DFT results

At the PBEsol+DMFT level, MnFe<sub>3</sub>PtPd (Pmm2, No. 25) shows a largest lasting magnetic moment of any d shell in the paramagnetic regime of 3.561 Bohr magnetons and a largest instantaneous d-electron local moment of 3.725 Bohr magnetons.